Computed values

With PBE0-D3(BJ)//ωB97X-D3(BJ), we obtain for an intermediate of the gas-phase oxidative addition Ir(C2H4)Cp + CH4 → IrH(C2H4)(CH3)Cp (S = 0, new bonds formed and old bonds not yet broken) (remark: not checked against measurements) a ΔH(298 K) relative to separated reactants of -31.3 kJ/mol.

Calculations on the reactant complex of the gas-phase abstraction Pt(acac)2 + CH3 → Pt(CH3C(O)CHC(CH2)O)(acac) + CH4 (doublet; acac: acetylacetonate) with r²SCAN-D4//ωB97X-D3(BJ) (remark: not checked against measurements) yield a ΔH(298 K) relative to separated reactants of -5.0 kJ/mol.